Computed values

At the r2SCAN level, Ti$_5$VAl$_2$C$_4$ (P3m1, trigonal) shows a bulk resistivity at room temperature of 32.9 μΩ cm.

At the PBEsol level, TaNb2Mo (Immm) (on the lattice of HfNb2Mo) shows a bulk resistivity at room temperature of 14.6 μΩ cm.

According to r2SCAN, YZr$_2$Au (P4mm, tetragonal) (with the lattice vectors of YZr$_2$Ni) (remark: doubtful) has a bulk resistivity at room temperature of 133.4 μΩ cm.

According to PBEsol, VTi3C4 (Cmmm) has a bulk resistivity at room temperature of 21.9 μΩ cm.

At the PBEsol level, MgZr$_3$Ti$_2$ (P4/mmm, tetragonal) shows a bulk resistivity at room temperature of 62.6 μΩ cm.

According to r2SCAN, Sr2Al3Zn (R-3m) has a bulk resistivity at room temperature of 21.7 μΩ cm.

According to PBEsol, NbNiGe (I4/mmm, tetragonal) has a bulk resistivity at room temperature of 36.6 μΩ cm.

At the r2SCAN level, Mg$_3$PtPd$_2$ (P4/mmm, tetragonal) shows a bulk resistivity at room temperature of 3.1 μΩ cm.

According to PBEsol, Cu$_5$Sn (R32, rhombohedral) has a bulk resistivity at room temperature of 7.1 μΩ cm. Measurements on Cu5Sn (phase not stated) find a resistivity of 27.5 μΩ cm (298 K).

At the r2SCAN level, Ni$_2$B (C2/m, monoclinic) shows a bulk resistivity at room temperature of 8.5 μΩ cm. In the lab, Ni2B (I4/mcm) shows a resistivity of 14 μΩ cm (298 K).

At the PBEsol level, HfReSi (P-62m) shows a bulk resistivity at room temperature of 44.6 μΩ cm.

According to PBEsol, Sc$_4$As$_3$Te (Cmmm, orthorhombic) has a bulk resistivity at room temperature of 18.3 μΩ cm.